DFT results

With transition-state theory on rev-vdW-DF2//r2SCAN+rVV10, we obtain for tetrakis(dimethylamido)molybdenum adsorbed on amorphous SiO2 surface bearing 4.1 OH groups per nm² (1.45 nm² cell, gas at 10 Pa) (remark: not checked against measurements; one patch of a glass that a learned potential made; the slab has a lower form) a log10 of the equilibrium fractional coverage by the intact molecule, ignoring reactions (250 °C) of -4.0.